Calculated properties

HSE06 run on BaRh3Cu2 [P6/mmm] finished: lowest q = 0 optical phonon frequency ν_opt (minus sign if imaginary) = 67.49 cm-1
r2SCAN run on Mg2CoSn [P6_3/mmc], +1% biaxial strain in the (0001) plane finished: N(E) within ~0.2 eV of E_F = 0.591 states/eV per atom, E_strain = 2.741 meV per atom, direction-averaged in-plane stress σ_ip (positive for tension) = 2.148 GPa
PBEsol+DMFT run on NaCuMnSe2 [Cm], +0.8% biaxial strain in the (001) plane finished: maximum long-time d-shell magnetic moment in the paramagnetic phase = 4.754 μ_B, largest instantaneous d-shell magnetic moment = 4.780 μ_B
r2SCAN run on ZrW2AlC2 [P6_3/mmc] finished: density = 10.79 g/cc, mean distance to the closest neighbouring atom = 2.269 angstrom, lattice parameter a = 3.083 angstrom, lattice parameter c = 19.07 angstrom, mean Zr-site bond distance (CN = 6) = 2.297 angstrom